First-principles data

Mg2PtIn (P4/mmm) by r²SCAN -> average Bader charge of Mg 1.58 e, average Bader charge of Pt -2.16 e, average Bader charge of In -0.99 e
CmCuZnP2 (P3m1) by r²SCAN -> ⟨q_Bader⟩(Cm) 1.58 e, average Bader charge of Cu 0.25 e, average Bader charge of Zn 0.65 e, average Bader charge of P -1.23 e
Ti4MnPd15 (P4/mmm) by r²SCAN -> average Bader charge of Ti 1.59 e, average Bader charge of Mn 0.93 e, average Bader charge of Pd -0.49 e
Cr2Ti3Sn(PO4)6 (P1) by r²SCAN+U -> average Bader charge of Cr 1.58 e, average Bader charge of Ti 2.28 e, average Bader charge of Sn 2.74 e, average Bader charge of P 3.91 e, average Bader charge of O -1.51 e
La4FeZn (C2/c) by r²SCAN -> average Bader charge of La 0.71 e, average Bader charge of Fe -1.35 e, average Bader charge of Zn -1.48 e
Ge5Te6 (C2/m) by r²SCAN+rVV10 -> average Bader charge of Ge 0.40 e, average Bader charge of Te -0.33 e
RbCmSiS4 (Pnma) by r²SCAN+rVV10 -> average Bader charge of Rb 0.85 e, ⟨q_Bader⟩(Cm) 1.89 e, average Bader charge of Si 2.71 e, average Bader charge of S -1.36 e
Ti3Ta4Nb4 (C2/m) by r²SCAN -> average Bader charge of Ti 0.97 e, average Bader charge of Ta -0.47 e, average Bader charge of Nb -0.26 e
C27H27NO4 (P1) by r²SCAN+rVV10 -> average Bader charge of C 0.14 e, average Bader charge of H 0.08 e, average Bader charge of O -1.20 e, average Bader charge of N -1.28 e
Rb2MnMoN4 (C2) by r²SCAN -> average Bader charge of Rb 0.82 e, average Bader charge of Mn 1.59 e, average Bader charge of Mo 2.12 e, average Bader charge of N -1.34 e
tetragonal tungsten bronze Ba3ZrTa4O15 by r²SCAN -> average Bader charge of Ba 1.63 e, average Bader charge of Zr 2.70 e, average Bader charge of Ta 3.04 e, average Bader charge of O -1.32 e
Li4RhIrGa2 (P-4m2) by r²SCAN -> average Bader charge of Li 0.84 e, average Bader charge of Rh -1.42 e, average Bader charge of Ir -1.82 e, average Bader charge of Ga -0.06 e
CaAu2Sb (Pmmm) by r²SCAN -> average Bader charge of Ca 1.44 e, average Bader charge of Au -0.64 e, average Bader charge of Sb -0.16 e
SrNi5B2 (Immm) by r²SCAN -> average Bader charge of Sr 1.29 e, average Bader charge of Ni -0.10 e, average Bader charge of B -0.39 e
KTl2YBr6 (R3) by r²SCAN+rVV10 -> average Bader charge of K 0.84 e, average Bader charge of Tl 0.71 e, average Bader charge of Y 2.10 e, average Bader charge of Br -0.73 e
La8IrIn3 (P63mc) by r²SCAN -> average Bader charge of La 1.00 e, average Bader charge of Ir -2.49 e, average Bader charge of In -1.85 e
FeCu4Au5 (P4/mmm) by r²SCAN -> average Bader charge of Fe 0.72 e, average Bader charge of Cu 0.35 e, average Bader charge of Au -0.42 e
Sc6TeO12 (R-3) by r²SCAN -> average Bader charge of Sc 2.12 e, average Bader charge of Te 3.47 e, average Bader charge of O -1.35 e
La21Mn8Si7C12 (Fm-3m) by r²SCAN -> average Bader charge of La 1.42 e, average Bader charge of Mn 0.49 e, average Bader charge of Si -2.05 e, average Bader charge of C -1.62 e
YZrCu4Si4 (P4/mmm) by r²SCAN -> average Bader charge of Y 1.65 e, average Bader charge of Zr 1.62 e, average Bader charge of Cu -0.32 e, average Bader charge of Si -0.50 e
Cs2NaCoO4 (P21/m) by r²SCAN+U -> average Bader charge of Cs 0.85 e, average Bader charge of Na 0.88 e, average Bader charge of Co 1.61 e, average Bader charge of O -1.05 e
Ta2GaC (R-3m) by r²SCAN -> average Bader charge of Ta 1.37 e, average Bader charge of Ga -0.71 e, average Bader charge of C -2.03 e
Pd3S (Cmcm) by r²SCAN -> average Bader charge of Pd 0.13 e, average Bader charge of S -0.38 e
Cu2Al (I4/mmm) by r²SCAN -> average Bader charge of Cu -0.81 e, average Bader charge of Al 1.63 e